First-principles data

- copper magnesium chromium telluride (CuMgCrTe3) (P3m1, trigonal): PET-OMat, harmonic, on a structure that the potential relaxed and DFT didn't lowest zone-center optical phonon frequency (MLIP, imaginary shown as negative) 20 1/cm, highest zone-centre mode wavenumber from an ML force field neglecting LO/TO splitting 283 1/cm, lowest phonon frequency at cell-doubling wavevectors from a machine-learning potential (negative if imaginary) 10 1/cm, imaginary soft-mode frequency from an ML potential (most negative value, 0 if none) 0 1/cm, phonon ω_max (MLIP) 283 1/cm, MLIP-predicted mean phonon wavenumber 126 1/cm
- Al3NTe3 (P63/m, hexagonal): PET-MAD, harmonic, on a structure that the potential relaxed and DFT didn't lowest zone-center optical phonon frequency (MLIP, imaginary shown as negative) 37 1/cm, highest zone-centre mode wavenumber from an ML force field neglecting LO/TO splitting 864 1/cm, lowest phonon frequency at cell-doubling wavevectors from a machine-learning potential (negative if imaginary) 20 1/cm, imaginary soft-mode frequency from an ML potential (most negative value, 0 if none) 0 1/cm, phonon ω_max (MLIP) 889 1/cm, MLIP-predicted mean phonon wavenumber 258 1/cm
- gold tungsten selenide (AuWSe3) (P21/m, monoclinic): PET-MAD, harmonic, on a structure that the potential relaxed and DFT didn't lowest zone-center optical phonon frequency (MLIP, imaginary shown as negative) 5 1/cm, highest zone-centre mode wavenumber from an ML force field neglecting LO/TO splitting 307 1/cm, lowest phonon frequency at cell-doubling wavevectors from a machine-learning potential (negative if imaginary) -12 1/cm, imaginary soft-mode frequency from an ML potential (most negative value, 0 if none) -12 1/cm, phonon ω_max (MLIP) 307 1/cm
- Cu6InP3 (Pmm2): PET-MAD, harmonic, on a structure that the potential relaxed and DFT didn't lowest zone-center optical phonon frequency (MLIP, imaginary shown as negative) 11 1/cm, highest zone-centre mode wavenumber from an ML force field neglecting LO/TO splitting 371 1/cm, lowest phonon frequency at cell-doubling wavevectors from a machine-learning potential (negative if imaginary) 5 1/cm, imaginary soft-mode frequency from an ML potential (most negative value, 0 if none) 0 1/cm, phonon ω_max (MLIP) 371 1/cm, MLIP-predicted mean phonon wavenumber 181 1/cm